1. polar orthorhombic (Pca21) Hf0.5Zr0.5O2 with La on 6.25% of the cation sites and Ta on 6.25% of the cation sites, zero pressure, single Hf14Zr14La2Ta2O64 SQS realization, uniform (no nucleation or domain walls) switching through the tetragonal phase: r2SCAN+rVV10 (remark: not checked against measurements) ferroelectric switching barrier 40.1 meV per formula unit, ΔE(reversed − initial), same dopant site occupancy -6.8 meV per formula unit, c-axis spontaneous polarization, half the polarization change on switching 51.5 μC cm⁻²
2. the gas-phase ion-pair formation e⁻ + Rh(C2H4)(CO) → Rh(CO)⁻ + C2H4⁺ + e⁻: PBE0-D3(BJ)//ωB97X-D3(BJ) (remark: not checked against measurements) thermodynamic threshold (T = 0 K) 10.51 eV
3. amorphous oxide with a metal composition of In:Ga:Zn = 3:1:2, Zn atom (bonded to 4 O; 3.58 Å from the defect) at an O vacancy (charge 0; the missing O was bonded to 1 In, 1 Ga and 2 Zn; nearest metals Ga at 1.7 Å, In at 1.9 Å, Zn at 2.4 Å, Zn at 2.9 Å and Zn at 2.9 Å): LAK on r2SCAN geometries (remark: such values missed their lab check; a learned potential made the glass; includes a lasting rearrangement of the glass) ⁶⁷Zn NQCC (C_Q) 27.1 MHz
4. NH2/NH-terminated β-Si3N4(0001) (6.0 and 6.0 nm⁻², respectively), reaction N-SiH2(NEt2)* + N → N-SiH(NEt2)* + NH (hydrogen abstraction by a radical; following N-H* + SiH2(NEt2)2 → N-SiH2(NEt2)* + HNEt2; the grafted Si is bonded to one NH of the surface), cell area 1.50 nm²: r2SCAN+rVV10 (remark: not checked against measurements) transition-state energy above the adsorbed reactants 0.29 eV, energy of the activated complex with the isolated reactants taken as zero 0.18 eV, reverse barrier from the adsorbed products 0.24 eV, overall barrier for reaction and desorption, taken as the largest uphill energy difference from any earlier to any later state 0.42 eV
5. In3AlAs4 (P-43m), Hf on In's site, an ordered alloy, with the pure elements as reservoirs: hybrid DFT (HSE06) (remark: a hybrid suits this metal reservoir poorly; not checked against measurements) formation energy (E_F = E_g/2) -0.26 eV, lowest-formation-energy charge state at midgap 1 e, formation energy (charge +1, Fermi level at VBM) -0.78 eV
6. extra Sb atom in porous organosilicate dielectric (SiCOH) with 2 CH3 : 3 Si, q = 0, cell-to-cell mean: HSE06 on r2SCAN geometries (remark: not checked against measurements; the glass is a bond-switching model; charge or spin leaves the guest in some cells; a saddle is unconfirmed) barrier to diffuse 10 Å from its lowest-energy site 2.32 eV
7. hydroxylated α-quartz SiO2(0001) (9.7 geminal OH/nm²), surface O atom (bonded to H and Si, and to Al of the adsorbate; donating an H bond to O; 0.1 Å above the adsorbate-free surface's top heavy atom) beside intact adsorbed AlCl3, θ = 0.70 nm⁻²: PBEsol ΔSCF on r2SCAN+rVV10 geometries (remark: its lab check passed, but had no case like this) O 1s BE (vs. E_vac of the adsorbate-free surface, one-point calibration to experiment) 539.40 eV, O 1s CLS relative to the substrate component 1.42 eV
8. clean Si(001)-2×1, strained by −1.5% in its plane, reaction BH3(g) → BH2* + H* (dissociative adsorption) at the two atoms of one dimer (bare Si and bare Si), 2.29 nm² cell: r2SCAN+rVV10 (remark: not checked against measurements) precursor-state adsorption energy before reaction (negative = bound) -2.15 eV, reaction energy from separated reactants to product -2.11 eV
9. gaseous WCl4, name: tungsten tetrachloride: binary-encounter-Bethe (BEB) theory on Hartree-Fock orbitals with an ωB97M-V threshold (remark: not checked against measurements; Hartree-Fock's electronic state may differ from DFT's) maximum total electron ionization cross section σ_max 16.0 Å², energy of the electron-impact ionisation cross-section maximum 72 eV
10. zinc-blende GaP (F-43m), O on P's site, charge -1, atom: O with 3 Ga at 1.93 to 2.07 Å, part of the defect: PBEsol ΔSCF on r2SCAN geometries (remark: such values missed their lab check) O 1s core-level binding energy shift relative to substitutional O on the P site in charge state +1 -1.17 eV
11. Mo3Si (Pm-3n), Mo self-interstitial, forcing a single Si atom off its regular site: RPBE + defect scattering theory (remark: not checked against measurements; less reliable, as a host atom has left its site) dρ_0/dc (c → 0) 49.5 μΩ cm per at.%
12. interstitial O in amorphous In-Ga oxide (In:Ga = 3:1), at a site where it rests at charge 0 as a peroxide ion, with O bonded to Ga at 2.04 Å, In at 2.14 Å, and O bonded to In at 2.16 Å, In at 2.32 Å, In at 2.40 Å: HSE06 (relaxed in HSE06) (remark: a learned potential made the glass; not checked against measurements, and a related check on crystals missed; one site in one model) correlation energy U -1.09 eV